Simulation summary

Calculations on a surface Zr atom (bonded to 6 O, and to O of the adsorbate; 1.7 Å below the adsorbate-free surface's top heavy atom) beside intact adsorbed EtOH on hydroxylated monoclinic ZrO2(-111) surface (4.5 bridging OH/nm²) (coverage 0.75 per nm²) with r²SCAN ΔSCF on r²SCAN+rVV10 geometries (remark: its lab check passed, but had no case like this; a bond of the surface opens; less sure for a transition metal in a compound) yield a core-level Zr 3d5/2 binding-energy shift (relative to the substrate's own line) of 0.04 eV, an initial-state part of the Zr 3d5/2 shift (relative to the substrate's own line) of -0.04 eV and a final-state (screening) part of the Zr 3d5/2 shift (relative to the substrate's own line) of 0.08 eV.